Simulation summary

* diamond cubic elemental silicon [Fd-3m, #227], (Li_i–B_Si) defect complex, charge 0, atom: B with 4 Si at 2.09 to 2.13 Å and 1 Li at 2.20 Å, part of the defect: HSE06 ΔSCF on r²SCAN geometries (remark: such values missed their lab check, which had only other elements; one k-point can split like atoms by about 0.3 eV) B 1s core-level shift with respect to B_Si in the -1 charge state 0.67 eV
* bare C54-phase TiSi2(001), B atom (in B2H6; bonded to 4 H, and to Ti of the surface) of reacted B2H6 (rearranged), θ = 0.64 nm⁻²: RPBE ΔSCF on r²SCAN+rVV10 geometries (remark: not checked against measurements; the thin slab distorts; the surface is metastable, as it has a lower form; other products may be lower) work-function-corrected B 1s BE shift (adsorbate-free surface Φ added) relative to B bonded to 4 H and B in gas-phase B2H6 -4.07 eV